{"compound": "gas-phase reaction between RuOF₄ and H₂O yielding the addition product Ru(OH)₂F₄", "method": "PW6B95-D3(BJ)//ωB97X-D3(BJ)", "remark": "not checked against measurements; spin-contaminated", "activation enthalpy at 298 K relative to the separated reactants on the triplet surface [kJ/mol]": 109.1}
{"compound": "gas-phase reaction P(NEtMe)3 → P(NHMe)(NEtMe)2 + C2H4", "method": "r2SCAN-D4//PBE0-D3(BJ)", "remark": "not checked against measurements", "ΔH‡ (298 K), one step [kJ/mol]": 261.7}
{"compound": "gas-phase protolysis Rh(cod)Cp + HCOOH → Rh(HCOO)(cod) + CpH", "system": "cod: 1,5-cyclooctadiene", "method": "ωB97M-V//ωB97X-D3(BJ)", "remark": "this method missed its lab check on activation energies; part of the path wasn't followed, so the barrier may be higher", "H(TS) − H(separated reactants) at 298 K on the singlet (S = 0) surface [kJ/mol]": 102.7}
{"compound": "gas-phase protolysis Pt(CH3)3Cp + CH3OH → Pt(CH3O)(CH3)2Cp + CH4", "method": "ωB97M-V//ωB97X-D3(BJ)", "remark": "this method missed its lab check on activation energies", "H(TS) − H(separated reactants) at 298 K on the singlet (S = 0) surface [kJ/mol]": 182.1}
{"compound": "the gas-phase oxidative addition Ru(acac)2(CO) + HCl → RuH(acac)2Cl(CO)", "system": "acac: acetylacetonate", "method": "r2SCAN-D4//ωB97X-D3(BJ)", "remark": "the same calculation in ωB97M-V missed its lab check on activation energies", "H(TS) − H(separated reactants) at 298 K on the singlet (S = 0) surface [kJ/mol]": 17.7}
{"compound": "gas-phase reaction Sr(C5Me5)2 + H2O → Sr(C5Me5)(OH) + C5Me5H", "method": "r2SCAN-D4//PBE0-D3(BJ)", "remark": "not checked against measurements; the saddle lies below the separated products; the reactants first form a complex; the barrier from the reactants' complex may be much higher", "single-step enthalpy of the transition state relative to separated reactants at 298 K [kJ/mol]": -26.3}
{"compound": "gas-phase reaction Sc(vinyl)3 → ScH(vinyl)2 + C2H2", "method": "ωB97M-V//PBE0-D3(BJ)", "remark": "not checked against measurements; the saddle lies below the separated products", "ΔH‡ (298 K), one step [kJ/mol]": 148.7, "ΔG^‡ for one step at 298 K, 1 bar [kJ/mol]": 150, "ΔG^‡ for one step at 500 K, 1 bar [kJ/mol]": 150, "ΔG^‡ for one step at 700 K, 1 bar [kJ/mol]": 150}
{"compound": "the gas-phase reaction SiMe3(NHSiMe3) + HF → SiMe2F(NHSiMe3) + CH4", "method": "CCSD(T)//PBE0-D3(BJ)", "remark": "not checked against measurements; the barrier from the reactants' complex may be much higher", "single-step enthalpy of the transition state relative to separated reactants at 298 K [kJ/mol]": 133.3}
{"compound": "gas-phase reaction Ga(NEt2) → Ga(NHEt) + C2H4", "method": "r2SCAN-D4//PBE0-D3(BJ)", "remark": "not checked against measurements; a lower saddle may have been missed", "ΔH‡ (298 K), one step [kJ/mol]": 264.1}
{"compound": "gas-phase reaction TiF4 + H2S → TiF3(SH) + HF", "method": "ωB97M(2)//PBE0-D3(BJ)", "remark": "not checked against measurements; the saddle lies below the separated products; the barrier from the reactants' complex may be much higher", "single-step enthalpy of the transition state relative to separated reactants at 298 K [kJ/mol]": 83.4}
{"compound": "the gas-phase reaction Al(iBu)Cl2 → AlHCl2 + Me2C=CH2", "method": "r2SCAN-D4//PBE0-D3(BJ)", "remark": "the same calculation in ωB97M-V missed its lab check; the saddle lies below the separated products", "ΔH‡ (298 K), one step [kJ/mol]": 99.8}
{"compound": "the gas-phase reaction Zn(NMe2)2 + H2O → Zn(NMe2)(OH) + HNMe2", "method": "CCSD(T)//PBE0-D3(BJ)", "remark": "not checked against measurements; the saddle lies below the separated products; the reactants first form a complex; the barrier from the reactants' complex may be much higher", "single-step enthalpy of the transition state relative to separated reactants at 298 K [kJ/mol]": -29.6}
{"compound": "BCl₃ + Si₂H₆ → BCl₂SiH₃ + SiH₃Cl (silylation, gas phase)", "method": "PBE0-D3(BJ)//ωB97X-D3(BJ)", "remark": "not checked against measurements", "H(TS) − H(separated reactants) at 298 K on the singlet (S = 0) surface [kJ/mol]": 139.3}
{"compound": "gas-phase reaction Ga(NEtMe)3 + H2S → Ga(NEtMe)2(SH) + HNEtMe", "method": "PBE0-D3(BJ)", "remark": "not checked against measurements; the reactants first form a complex; the barrier from the reactants' complex may be much higher", "single-step enthalpy of the transition state relative to separated reactants at 298 K [kJ/mol]": -19.0, "ΔS‡ (298 K, 1 bar), one step, relative to separated reactants [J/(mol K)]": -168}
{"compound": "vapor-phase ligand metathesis of SiH₃N(CH₃)₂ with AlI₃ giving SiH₂IN(CH₃)₂ and AlHI₂", "method": "r2SCAN-D4//ωB97X-D3(BJ)", "remark": "not checked against measurements; the saddle lies below the separated products", "H(TS) − H(separated reactants) at 298 K on the singlet (S = 0) surface [kJ/mol]": 16.8}
{"compound": "vapor-phase ligand metathesis of GeCl₄ with Al(CH₃)₃ giving GeCl₃CH₃ and Al(CH₃)₂Cl", "method": "ωB97M-V//ωB97X-D3(BJ)", "remark": "not checked against measurements", "H(TS) − H(separated reactants) at 298 K on the singlet (S = 0) surface [kJ/mol]": 45.4}